First-principles data

single-silanol-terminated (101) surface of α-cristobalite SiO2 with a hydroxyl density of 4.9 nm⁻², etch step (*O)TiF3 + H2O(g) → *OH + TiF3(OH)(g) (H2O breaking the last Ti-O back bond; once the site has reacted with 2 HF; Ti in place of the reacting Si atom; the site also has a dative bond to *OH), 1.63 nm² cell | r2SCAN+rVV10 | pre-reaction highest occupied energy level of the slab with respect to vacuum -8.22 eV | LUMO level of the slab before the etch step (E_vac = 0) -3.83 eV | highest occupied energy level of the slab relative to vacuum after the reaction step and removal of any gaseous product -8.09 eV | lowest unoccupied eigenvalue of the reacted slab, referenced to the vacuum level, with no gas-phase products present -1.61 eV
bare Si(100)-p(2×2) with asymmetric dimers, reaction AlEt3 → AlEt2* + Et* (dissociative adsorption), 1.18 nm² cell | r2SCAN+rVV10 (remark: its k-points omit Γ, so the gap may be too wide) | vacuum-aligned highest occupied eigenvalue of the initial slab -5.35 eV | vacuum-aligned lowest empty level of the slab before the surface reaction -4.90 eV